| compound | system | functional | remark | reaction energy per molecule relative to the uncoated surface and gas-phase molecules (negative = favorable) [eV] |
|---|---|---|---|---|
| clean AlN(10$\bar{1}$0) surface | ordered monolayer of the thiol C11H24OS (R-SH → RS* + H*, R = 11-hydroxyundecyl, H* on a surface anion), 2.59 molecules per nm², 2 per cell | BEEF-vdW on rev-vdW-DF2 geometries | not checked against measurements | -3.56 |